According to PBEsol, BeCaO2 (space group I-42d, #122) (+0.5% biaxial strain parallel to (001)) has a V/N of 10.1 Å³ per atom.